Calculated properties

We ran r2SCAN+rVV10 on HCOOH/O-terminated TiN(111), O filling the next N layer, one in three O bearing H (coverage 1.08 per nm², intact) (remark: an idealized termination) and found that its surface preparation energy (distortion to the adsorption geometry) is 0.11 eV, its E(adsorbate in adsorbed geometry) − E(relaxed free adsorbate) is 0.12 eV, its interaction energy (E_int) of the distorted fragments, adsorbate and surface is -1.17 eV, its adsorption energy contribution from nonlocal vdW correlation is -0.18 eV, its change in vibrational zero-point energy (ZPE) due to adsorption is 0.03 eV and its largest harmonic wavenumber of the adsorbed species is 3026 cm⁻¹.
When SiMe4 adsorbed on a free sheet of graphene (coverage 0.77 per nm², intact) is calculated with r2SCAN+rVV10, the surface preparation energy (distortion to the adsorption geometry) is 0.00 eV, the E(adsorbate in adsorbed geometry) − E(relaxed free adsorbate) is 0.00 eV, the interaction energy (E_int) of the distorted fragments, adsorbate and surface is -0.33 eV and the adsorption energy contribution from nonlocal vdW correlation is -0.24 eV.
When ZnCl₂ adsorbed on hydroxylated wurtzite ZnO(0001) with 5.6 bridging OH per nm² (coverage 0.92 per nm², intact) is calculated with r2SCAN+rVV10 (remark: the slab has an unscreened polarization field; a bond of the surface opens), the surface preparation energy (distortion to the adsorption geometry) is 1.68 eV, the E(adsorbate in adsorbed geometry) − E(relaxed free adsorbate) is 1.58 eV, the interaction energy (E_int) of the distorted fragments, adsorbate and surface is -6.08 eV, the adsorption energy contribution from nonlocal vdW correlation is -0.23 eV, the change in vibrational zero-point energy (ZPE) due to adsorption is 0.02 eV and the largest harmonic wavenumber of the adsorbed species is 375 cm⁻¹.
We ran r2SCAN+rVV10 on PH₃/OH:4H-SiC(0001), with each top-layer Si bonded to a single OH (coverage 1.02 per nm², intact) (remark: an idealized termination) and found that its surface preparation energy (distortion to the adsorption geometry) is 0.02 eV, its E(adsorbate in adsorbed geometry) − E(relaxed free adsorbate) is 0.00 eV, its interaction energy (E_int) of the distorted fragments, adsorbate and surface is -0.22 eV, its adsorption energy contribution from nonlocal vdW correlation is -0.12 eV, its change in vibrational zero-point energy (ZPE) due to adsorption is 0.04 eV and its largest harmonic wavenumber of the adsorbed species is 2406 cm⁻¹.
We ran r2SCAN+rVV10 on SiH2(NHtBu)2 adsorbed on amorphous SiO2 with 4.1 Si-CH3 per nm² (coverage 0.69 per nm², intact) (remark: one small patch, and a learned potential made the glass) and found that its surface preparation energy (distortion to the adsorption geometry) is 0.01 eV, its E(adsorbate in adsorbed geometry) − E(relaxed free adsorbate) is 0.03 eV, its interaction energy (E_int) of the distorted fragments, adsorbate and surface is -0.68 eV and its adsorption energy contribution from nonlocal vdW correlation is -0.45 eV.
When NMe3 adsorbed on Si(100)-(2×1), with one H on each dimer atom (coverage 0.85 per nm², intact) is calculated with r2SCAN+rVV10, the surface preparation energy (distortion to the adsorption geometry) is 0.00 eV, the E(adsorbate in adsorbed geometry) − E(relaxed free adsorbate) is 0.00 eV, the interaction energy (E_int) of the distorted fragments, adsorbate and surface is -0.27 eV and the adsorption energy contribution from nonlocal vdW correlation is -0.18 eV.
When CO adsorbed on amorphous HfO2 with 6.7 F per nm² (coverage 0.84 per nm², intact) is calculated with r2SCAN+rVV10 (remark: one small patch, and a learned potential made the glass; the surface is metastable, as it has a lower form), the surface preparation energy (distortion to the adsorption geometry) is 0.10 eV, the E(adsorbate in adsorbed geometry) − E(relaxed free adsorbate) is 0.00 eV, the interaction energy (E_int) of the distorted fragments, adsorbate and surface is -0.73 eV, the adsorption energy contribution from nonlocal vdW correlation is -0.10 eV, the change in vibrational zero-point energy (ZPE) due to adsorption is 0.06 eV and the largest harmonic wavenumber of the adsorbed species is 2263 cm⁻¹.
When benzotriazole adsorbed on bare NiAl(110) (coverage 1.08 per nm², intact) is calculated with r2SCAN+rVV10, the surface preparation energy (distortion to the adsorption geometry) is 0.30 eV, the E(adsorbate in adsorbed geometry) − E(relaxed free adsorbate) is 0.08 eV, the interaction energy (E_int) of the distorted fragments, adsorbate and surface is -1.57 eV and the adsorption energy contribution from nonlocal vdW correlation is -0.42 eV.